Calculated properties

Calculations on a threefold-coordinated Ge with two Si and one Ge neighbours and an unpaired dangling bond, near SiO2 on relaxed Si0.5Ge0.5(001) (0.9 Å into the Si0.5Ge0.5 from interface 1, total charge 0, reaction: Ge• + H2 → Ge-H + H) with RPBE (remark: one path at one site in one model; the released atom ends up bonded, not free; the same calculation in HSE06 missed its lab check) yield a barrier for the forward reaction of 1.59 eV, a barrier height for the reverse reaction of 1.21 eV and a reaction energy ΔEr (EFS − EIS) of 0.38 eV.
With r²SCAN+rVV10, we obtain for a Ga dangling bond (back-bonds to two As and one O) near Al2O3 on In0.5Ga0.5As(001) with a cation-terminated surface (0.5 Å into the In0.5Ga0.5As from interface 2, the lower cation-terminated (001) face of In0.5Ga0.5As against Al2O3, total charge 0, reaction: Ga• + HCl → Ga-Cl + H) (remark: one path at one site in one model; the dangling bond's spin starts on another atom; the released atom ends up bonded, not free; not checked against measurements) a barrier for the forward reaction of 0.06 eV.
Calculations on V_O defect in the interface region of a-HfO2 on a-SiO2 (0.3 Å into the amorphous HfO2 from interface 1, total charge +1, reaction: H in the O vacancy → the vacancy + H on a nearby anion) with HISS (remark: one path at one site in one model; not checked against measurements) yield a barrier for the forward reaction of 2.32 eV.
With HSE, we obtain for a Si dangling bond (backed by two Si and one O) near the interface of Al2O3 on Si(001) (0.6 Å into the Si from interface 1, the upper (001) face of Si against Al2O3, total charge 0, reaction: Si• + HF → Si-F + H) (remark: one path at one site in one model; a route with other bond changes is lower; the released atom ends up bonded, not free; not checked against measurements) a barrier for the forward reaction of 1.58 eV and a barrier height for the reverse reaction of 1.76 eV.
With HISS, we obtain for V_O defect in the interface region of Al2O3 on GaN(0001) (1.1 Å into the amorphous Al2O3 from interface 2, the N face, (000-1), of GaN against Al2O3, total charge 0, reaction: among the atoms of the O vacancy + H2, a step that breaks O-Al, Al-O, Al-Al, Al-H and O-H and forms Al-O, Al-H, Al-H, Al-O, Al-H, Al-O and Al-H) (remark: one path at one site in one model; a more direct path may be much lower; the start differs between HSE06 and r2SCAN; not checked against measurements) a barrier for the forward reaction of 0.72 eV.
Calculations on an O vacancy near the interface of amorphous HfO2 on amorphous InGaZn4O7 (2.7 Å into the amorphous InGaZn4O7 from interface 1, total charge +2, reaction: H in the O vacancy + H on a nearby anion → the vacancy + H2) with HISS (remark: one path at one site in one model; not checked against measurements) yield a barrier for the forward reaction of 0.77 eV, a barrier height for the reverse reaction of 0.26 eV and a reaction energy ΔEr (EFS − EIS) of 0.51 eV.
Calculations on a Si dangling bond (backed by two C and one N) near the interface of nitrided SiO2 on 4H-SiC(11-20) (0.6 Å into the 4H-SiC from interface 1, total charge 0, reaction: Si• + HF → Si-F + H) with LC-ωPBE (remark: one path at one site in one model; not checked against measurements) yield a barrier for the forward reaction of 0.80 eV.
Calculations on a near-interface oxygen vacancy in the Al2O3/Ga-terminated GaAs(001) stack (0.1 Å into the amorphous Al2O3 from interface 1, the upper cation-terminated (001) face of GaAs against Al2O3, total charge +1, reaction: H in the O vacancy → the vacancy + H on a nearby anion) with HISS (remark: one path at one site in one model; not checked against measurements) yield a barrier for the forward reaction of 1.64 eV.